{"compound": "a-InGaZnO₄ (cooling rate 3 K/ps)", "system": "Zn atom (bonded to 5 O at 1.93 to 2.22 Å), undefected host, quenched structure no. 3", "method": "r2SCAN with semicore states", "remark": "such values missed their lab check; a learned potential made the glass", "⁶⁷Zn quadrupolar coupling constant C_Q [MHz]": -26.8}